DFT results

## rhombohedral Cd3 Mg2 S1 Te4 [R3m, #160]
TM results
remark: doubtful: it includes the strain energy of another functional's geometry
ΔEf: -0.59 eV/atom

## cubic Co4 Rh1 Ti1 [F-43m, #216], neutral cobalt monovacancy (VCo), relative to the pure elements, supercell of 24 atoms
GGA-PBEsol results
remark: doubtful
energy of formation: 1.32 eV

## tetragonal O4 Sn1 Sr2 [P4_2/ncm, #138], bismuth dopant on a tin site (BiSn), on 1 of 4 sublattice sites
HSE results
remark: doubtful
net spin magnetisation per cell: 0.500 Bohr magnetons
max. atomic spin moment ms: 0.107 Bohr magnetons

## trigonal Te6 Zr5 [P-3m1, #164], yttrium dopant on a zirconium site (YZr) (site 1 of 4), on 1 of 15 sublattice sites
GAM results
remark: doubtful: it includes the strain energy of another functional's geometry
ΔE_sub: -0.19 eV

## monoclinic Ag1 Au3 Sb1 [C2/c, #15]
GGA-PBEsol results
volumetric mass density: 14.84 g/cm3
average nearest-neighbour interatomic distance: 2.911 angstrom
mean Sb–neighbor distance (12 nearest neighbors): 2.972 angstrom

## orthorhombic C1 Ge5 Si2 [Cmm2, #35], neutral native germanium interstitial (Ge_i), supercell size: 32 atoms
HSE results
D(E) averaged from about 0.4 eV below to about 0.4 eV above EF: 0.188 states/eV per atom

## monoclinic Pt1 Se10 Sn2 V2 [Cm, #8], 2D form, N = 2 layers
HSE results
remark: not the ground state
magnetization M: 0.17 μB/atom

## tetragonal Mg1 Mo2 Ni2 Rh1 [I4mm, #107]
MACE-MPA-0 (machine-learned potential) results
volume per atom: 13.9 Å³/atom

## Mg2 Ni2 Sc3, (110) surface slab, around 11 Å in thickness, indices relative to the ordered structure's axes, outermost Mg exchanged for In
DFT-LDA results
D(E) averaged from about 0.2 eV below to about 0.2 eV above EF: 1.012 states/eV per atom
max. atomic spin moment ms: 0.000 Bohr magnetons

## rhombohedral As3 Bi4 [R-3m, #166], neutral carbon interstitial (C_i), 28-atom simulation cell, Bi-rich chemical potentials
HSE results
remark: doubtful: it includes the strain energy of another functional's geometry
energy of formation: 2.66 eV

## tetragonal In2 Mg1 Sr3 [P4/mmm, #123], (110) slab, 8.6 Å thick film
r²SCAN results
average nearest-neighbour interatomic distance: 3.474 angstrom
separation of the film's two opposite outermost atomic planes: 5.895 angstrom
smallest interatomic separation: 3.430 angstrom

## rhombohedral Ag1 Ca4 Pt3 [R-3m, #166]
MACE-MPA-0 (machine-learned potential) results
ΔEf: -0.77 eV/atom

## In2Ga6As6BiP [Pm]
r²SCAN results
volume per atom: 24.9 Å³/atom

## baddeleyite-type TiO2
r2SCANh results
computed widest band gap in the vicinity of the Fermi level: 3.571 eV
computed ε(lowest unoccupied) − ε(highest occupied): 3.571 eV
experiment: TiO2 (phase not stated): band gap = 3.0 eV (298 K)

## monoclinic Br5 Na3 Tl2 [C2/m, #12], (100) slab, 12.6 Å thick film
mBEEF results
electron affinity χ: 2.84 eV

## tetragonal Ac1 B1 Li2 S4 [I-42m, #121], (100) slab, 6.3 Å thick film
GGA-PBEsol results
surface energy per unit area: 0.73 J/m2